Crystal & Symmetry & System & expt. & Functional & Energy at which optical absorption first reaches 10 per micrometre [eV] & Optical reflectance for 589 nm light [%] & Optical constant n at 589 nm & Imaginary refractive index (589 nm) & Optical constant n at 193 nm & Imaginary refractive index (193 nm) \\
\hline
BPH$_{5}$Br & Cmc2$_{1}$ & - & - & r2SCAN+D3(BJ) & 5.622 & 8.000 & 1.789 & 0.000 & 2.328 & 0.532 \\
In$_{3}$Al$_{3}$Sb$_{2}$As$_{4}$ & P3m1 & - & - & r2SCANh & 2.528 & 31.68 & 3.556 & 0.251 & 1.384 & 2.647 \\
ScAg$_{2}$InS$_{4}$ & P2/m & - & - & PBE0 & 3.813 & 18.22 & 2.490 & 0.000 & 2.474 & 1.744 \\
CaTiP2O8 & C2/m & +2.4% biaxial strain in the (100) plane & - & HSE06 & 4.651 & 8.485 & 1.822 & 0.000 & 1.887 & 0.416 \\
Pd$_{3}$ZnO$_{6}$ & Cmmm & under uniaxial strain of -0.5% in the [010] direction & - & PBEsol & 1.321 & 47.38 & 3.738 & 2.443 & 1.383 & 1.635 \\
BaRuO4 & I41/amd & - & - & HSE06 & 4.394 & 11.17 & 2.004 & 0.000 & 2.310 & 0.787 \\
HfGe$_{2}$SiO$_{8}$ & Pmmn & - & - & r2SCAN & 5.055 & 11.55 & 2.030 & 0.000 & 2.389 & 0.457 \\
Pd$_{2}$GeS$_{6}$ & C2/m & - & - & r2SCAN+D3(BJ) & 1.385 & 50.09 & 4.596 & 2.350 & 2.074 & 1.393 \\
Bi$_{2}$Se$_{3}$ & P2$_{1}$/m & - & - & PBEsol0 & 2.459 & 37.66 & 4.178 & 0.005 & 0.668 & 1.824 \\
Ba$_{2}$Sc$_{2}$O$_{5}$ & P2$_{1}$/c & - & - & r2SCAN & 5.343 & 8.709 & 1.837 & 0.000 & 2.426 & 0.854 \\
YSc$_{3}$AlN$_{5}$ & Imm2 & - & - & PBEsol & 1.530 & 32.73 & 3.339 & 1.013 & 2.637 & 1.517 \\
AuCl3 & P21/c & +0.75% biaxial strain in the (001) plane & - & r2SCAN+D3(BJ) & 1.887 & 27.76 & 2.828 & 1.002 & 1.730 & 0.481 \\
InAl$_{2}$As$_{3}$ & Cm & Cm-type ordering & - & SCAN0 & 3.748 & 24.47 & 2.958 & 0.000 & 2.121 & 2.881 \\
CdPbMg$_{2}$O$_{4}$ & Pmm2 & - & - & r2SCAN & 2.704 & 15.75 & 2.316 & 0.010 & 1.812 & 1.062 \\
Ca2CdO2I2 & C2/m & - & - & LAK & 4.215 & 13.11 & 2.135 & 0.000 & 2.493 & 1.655 \\
HgCd7S6Se2 & P3m1 & - & - & PBEsol & 2.368 & 23.06 & 2.791 & 0.373 & 2.205 & 1.790 \\
MgTe & F-43m & -4.5% uniaxial strain along [111], other dimensions held & - & LDA & 3.549 & 21.86 & 2.756 & 0.000 & 1.538 & 2.577 \\
InB$_{3}$N$_{2}$P$_{2}$ & Pmm2 & ε$_{biax}$ = -1.5% in the (010) plane & - & mBJ & 1.009 & 30.73 & 3.041 & 1.110 & 2.019 & 0.989 \\
BiSeBr & P2$_{1}$/m & - & - & HSE06+D3 & 3.188 & 24.46 & 2.957 & 0.000 & 0.939 & 2.446 \\
SnSe & I4/mmm & with the lattice vectors of PbSe & unstrained SnSe (Pnma): refractive index 3.595 (extrapolated to infinite wavelength) & LDA & 0.967 & 57.97 & 4.447 & 3.557 & 1.407 & 1.347 \\
hexagonal WSi2 & P6222 & +2% uniaxial strain along [0001] & unstrained WSi2 (C11b, I4/mmm): refractive index 1.159 (single crystal, at 193.7 nm, in the basal plane, reflectivity and ellipsometry) & M06-2X & 3.513 & 37.58 & 4.168 & 0.000 & 4.242 & 2.454 \\
CdZrF$_{6}$ & Cmme & with the lattice vectors of PbZrF$_{6}$ & - & HSE06 & 6.987 & 4.539 & 1.542 & 0.000 & 1.798 & 0.017 \\
AgH$_{4}$WNO$_{4}$ & I-4 & - & - & r2SCAN+D3(BJ) & 4.756 & 8.964 & 1.855 & 0.000 & 2.189 & 0.704 \\
ZrS$_{2}$O$_{8}$ & C2/m & - & - & DD-PBE0 & 7.070 & 6.416 & 1.679 & 0.000 & 1.925 & 0.000 \\